DFT results

We ran CCSD(T)//ωB97X-D3(BJ) on the gas-phase dissociative ionization e⁻ + In(NCO)2 → In(NCO)⁺ + NCO + 2 e⁻ (remark: not checked against measurements) and found that its thermochemical reaction threshold ΔE(0 K) is 11.03 eV.

When the gas-phase dissociative electron attachment e⁻ + MoCl2Br2 → MoCl2Br⁻ + Br is calculated with B2GP-PLYP-D3(BJ)//ωB97X-D3(BJ) (remark: not checked against measurements), the thermochemical reaction threshold ΔE(0 K) is 0.53 eV.

When the gas-phase dissociative electron attachment e⁻ + CoCl2(OMe2) → CoCl2⁻ + Me2O is calculated with r²SCAN-D4//ωB97X-D3(BJ) (remark: not checked against measurements), the thermochemical reaction threshold ΔE(0 K) is -1.69 eV.

We ran ωB97M-V//ωB97X-D3(BJ) on the gas-phase dissociative electron attachment e⁻ + ScCp3 → ScCp2 + Cp⁻ (remark: not checked against measurements) and found that its thermochemical reaction threshold ΔE(0 K) is 1.21 eV.

We ran r²SCAN-D4//ωB97X-D3(BJ) on the gas-phase dissociative ionization e⁻ + MoO(OMe) → MoO + OCH3⁺ (rearranged) + 2 e⁻ (remark: not checked against measurements) and found that its thermochemical reaction threshold ΔE(0 K) is 11.80 eV.

We ran r²SCAN-D4//ωB97X-D3(BJ) on the gas-phase reaction e + FeS → S⁺ + Fe + 2e (remark: not checked against measurements) and found that its thermochemical reaction threshold ΔE(0 K) is 14.28 eV.

When the gas-phase dissociative electron attachment e⁻ + BH2(OH) → BH2 + OH⁻ is calculated with CCSD(T)//ωB97X-D3(BJ) (remark: not checked against measurements), the thermochemical reaction threshold ΔE(0 K) is 4.69 eV.

When dissociative electron ionisation of an isolated GaHF<sub>2</sub> molecule into GaHF⁺, atomic fluorine and 2 outgoing electrons is calculated with r²SCAN-D4//ωB97X-D3(BJ) (remark: not checked against measurements), the thermochemical reaction threshold ΔE(0 K) is 13.45 eV.

We ran PBE0-D3(BJ)//ωB97X-D3(BJ) on the dissociative attachment process e + HCOCl → O⁻ + CHCl in the gas phase (remark: not checked against measurements; a ground state's spin is unsure) and found that its thermochemical reaction threshold ΔE(0 K) is 6.48 eV.

We ran B2GP-PLYP-D3(BJ)//ωB97X-D3(BJ) on the gas-phase dissociative ionization e⁻ + BHF2 → BHF⁺ + F + 2 e⁻ (remark: not checked against measurements) and found that its thermochemical reaction threshold ΔE(0 K) is 15.28 eV.

When the gas-phase dissociative electron attachment e⁻ + HfCl2(NMe2) → HfCl(NMe2) + Cl⁻ is calculated with ωB97M-V//ωB97X-D3(BJ) (remark: not checked against measurements; the spin-orbit correction may lower a closed shell slightly too much), the thermochemical reaction threshold ΔE(0 K) is 1.58 eV.

We ran ωB97M-V//ωB97X-D3(BJ) on the gas-phase dissociative electron attachment e⁻ + Hdmap → dmap⁻ + H (parent molecule: 1-dimethylamino-2-propanol, dmap: 1-dimethylamino-2-propoxyl radical) (remark: not checked against measurements) and found that its thermochemical reaction threshold ΔE(0 K) is 2.64 eV.

When the dissociative attachment process e + BH<sub>2</sub>(AsH<sub>3</sub>) → H⁻ + BH(AsH<sub>3</sub>) in the gas phase is calculated with B2GP-PLYP-D3(BJ)//ωB97X-D3(BJ) (remark: not checked against measurements; a ground state's spin is unsure; a species has a lower, rearranged form; the neutral has a lower form), the thermochemical reaction threshold ΔE(0 K) is 3.72 eV.

We ran PBE0-D3(BJ)//ωB97X-D3(BJ) on the gas-phase reaction e + CHF<sub>2</sub>I → CF<sub>2</sub>I + H⁺ + 2e and found that its thermochemical reaction threshold ΔE(0 K) is 17.63 eV.

We ran B2GP-PLYP-D3(BJ)//ωB97X-D3(BJ) on the gas-phase dissociative ionization e⁻ + GeMe3(NSi2H6) → GeMe2(NSi2H6)⁺ + CH3 + 2 e⁻ (remark: not checked against measurements) and found that its thermochemical reaction threshold ΔE(0 K) is 9.41 eV.

We ran ωB97M-V//ωB97X-D3(BJ) on the gas-phase reaction e + NbCl<sub>5</sub> → NbCl<sub>4</sub> + Cl⁺ + 2e (remark: not checked against measurements) and found that its thermochemical reaction threshold ΔE(0 K) is 15.71 eV.

We ran B2GP-PLYP-D3(BJ)//ωB97X-D3(BJ) on the gas-phase dissociative ionization e⁻ + SiEt3Cl → SiEt3 + Cl⁺ + 2 e⁻ (remark: not checked against measurements) and found that its thermochemical reaction threshold ΔE(0 K) is 17.91 eV.

We ran r²SCAN-D4//ωB97X-D3(BJ) on the gas-phase reaction e + FeBr(CO)<sub>4</sub> → Fe(CO)<sub>4</sub> + Br⁺ + 2e (remark: not checked against measurements; a ground state's spin is unsure) and found that its thermochemical reaction threshold ΔE(0 K) is 14.47 eV.

We ran CCSD(T)//ωB97X-D3(BJ) on the gas-phase dissociative ionization e⁻ + SnCp(OH) → Sn(OH) + Cp⁺ + 2 e⁻ (remark: not checked against measurements) and found that its thermochemical reaction threshold ΔE(0 K) is 11.14 eV.

We ran r²SCAN-D4//ωB97X-D3(BJ) on dissociative electron attachment to gas-phase Ru(OH)<sub>4</sub> producing Ru(OH)<sub>3</sub>⁻ and OH (remark: not checked against measurements; a ground state's spin is unsure) and found that its thermochemical reaction threshold ΔE(0 K) is 1.76 eV.

When the gas-phase reaction e + SnClBr<sub>3</sub> → SnClBr<sub>2</sub> + Br⁺ + 2e is calculated with B2GP-PLYP-D3(BJ)//ωB97X-D3(BJ) (remark: not checked against measurements), the thermochemical reaction threshold ΔE(0 K) is 14.62 eV.

When dissociative electron ionisation of an isolated NiHI molecule into NiI⁺, atomic hydrogen and 2 outgoing electrons is calculated with B2GP-PLYP-D3(BJ)//ωB97X-D3(BJ) (remark: not checked against measurements; a ground state's spin is unsure; an electronic state is unsure), the thermochemical reaction threshold ΔE(0 K) is 10.88 eV.

We ran PBE0-D3(BJ)//ωB97X-D3(BJ) on e + Si<sub>3</sub>Cl<sub>8</sub> → SiCl<sub>3</sub> + Si(SiCl<sub>3</sub>)Cl<sub>2</sub>+ + 2e (dissociative ionization, gas phase) (parent molecule: octachlorotrisilane) (remark: not checked against measurements) and found that its thermochemical reaction threshold ΔE(0 K) is 10.72 eV.

We ran r²SCAN-D4//ωB97X-D3(BJ) on the gas-phase dissociative electron attachment e⁻ + ScCl2(SMe) → ScCl2⁻ + SMe (remark: not checked against measurements) and found that its thermochemical reaction threshold ΔE(0 K) is 2.32 eV.

When the gas-phase dissociative electron attachment e⁻ + FeF2(CO)4 → FeF(CO)4⁻ + F is calculated with ωB97M-V//ωB97X-D3(BJ) (remark: not checked against measurements; far from the other functionals; the double hybrid and the other functionals disagree; a ground state's spin is unsure), the thermochemical reaction threshold ΔE(0 K) is 1.46 eV.

When the gas-phase reaction e + InClI<sub>2</sub> → InClI + I⁺ + 2e is calculated with B2GP-PLYP-D3(BJ)//ωB97X-D3(BJ) (remark: not checked against measurements), the thermochemical reaction threshold ΔE(0 K) is 12.86 eV.

We ran ωB97M-V//ωB97X-D3(BJ) on the gas-phase dissociative electron attachment e⁻ + BCl2Br → BCl2⁻ + Br (remark: not checked against measurements) and found that its thermochemical reaction threshold ΔE(0 K) is 2.85 eV.

When the gas-phase dissociative electron attachment e⁻ + AlH3(SMe2) → AlH3⁻ + Me2S is calculated with B2GP-PLYP-D3(BJ)//ωB97X-D3(BJ) (remark: not checked against measurements), the thermochemical reaction threshold ΔE(0 K) is 0.62 eV.

We ran B2GP-PLYP-D3(BJ)//ωB97X-D3(BJ) on dissociative electron attachment to gas-phase TaCl<sub>2</sub>(OH) yielding TaCl(OH)⁻ + Cl (remark: not checked against measurements; a ground state's spin is unsure) and found that its thermochemical reaction threshold ΔE(0 K) is 3.84 eV.

We ran ωB97M-V//ωB97X-D3(BJ) on the gas-phase dissociative ionization e⁻ + TiEtCl → TiEt + Cl⁺ + 2 e⁻ (remark: not checked against measurements) and found that its thermochemical reaction threshold ΔE(0 K) is 18.05 eV.

When the gas-phase dissociative ionization e⁻ + Co(OMe) → Co + OCH3⁺ (rearranged) + 2 e⁻ is calculated with B2GP-PLYP-D3(BJ)//ωB97X-D3(BJ) (remark: not checked against measurements; a ground state's spin is unsure), the thermochemical reaction threshold ΔE(0 K) is 9.75 eV.

When dissociative electron attachment to gas-phase FeH<sub>2</sub>(CO)<sub>2</sub> yielding FeH(CO)<sub>2</sub>⁻ + H is calculated with r²SCAN-D4//ωB97X-D3(BJ) (remark: not checked against measurements), the thermochemical reaction threshold ΔE(0 K) is 0.49 eV.